When Mn_Si in 4H-carborundum (4H polytype, charge -2, spin 5/2, on the hexagonal site of Si, about C3v symmetry, nucleus: C with 4 Si at 1.87 to 1.91 Å, 4.79 Å from the atom with the most spin, mean of 3 alike) is calculated with r2SCAN on HSE06 geometries (remark: in a test radical the isotropic part was over 25% off the all-electron value), the carbon-13 contact hyperfine coupling is 1.56 MHz and the axial component b of the carbon-13 hyperfine tensor (A∥ = a + 2b) is 0.23 MHz.
When Cl_C in cubic diamond (carbon) (charge -1, spin 1, about C2v symmetry, nucleus: C with 4 C at 1.48 to 1.56 Å, 1.48 Å from the atom with the most spin, mean of 4 alike) is calculated with PBEsol on HSE06 geometries, the carbon-13 contact hyperfine coupling is -7.84 MHz, the axial component b of the carbon-13 hyperfine tensor (A∥ = a + 2b) is 0.58 MHz and the net spin within the atom's Voronoi cell is 0.005 electrons.
When C on O's site next to C on O's site in β-Ga2O3 (C2/m) (charge -1, spin 1/2, on the O site with 3 Ga at a mean 1.87 Å and the O site with 3 Ga at a mean 1.87 Å, about C2h symmetry, nucleus: C with 1 C at 1.47 Å and 3 Ga at 1.99 Å, part of the defect and with the most spin, mean of 2 alike) is calculated with hybrid DFT (HSE06), the carbon-13 contact hyperfine coupling is 13.2 MHz, the axial component b of the carbon-13 hyperfine tensor (A∥ = a + 2b) is 28.0 MHz, the net spin within the atom's Voronoi cell is 0.283 electrons, the Ns↑ − Ns↓ in the atom's PAW sphere is 0.007 electrons and the PAW-sphere p spin population of the atom is 0.147 electrons.
We ran r2SCAN on HSE06 geometries on C on O's site next to C on O's site in alpha-quartz SiO2 (P3221) (charge -1, spin 1/2, about C1 symmetry, nucleus: C with 1 C at 1.48 Å and 2 Si at 1.80 to 1.82 Å, part of the defect, 1.48 Å from the atom with the most spin) (remark: in a test radical the isotropic part was over 25% off the all-electron value) and found that its carbon-13 contact hyperfine coupling is 45.2 MHz and its axial component b of the carbon-13 hyperfine tensor (A∥ = a + 2b) is 34.0 MHz.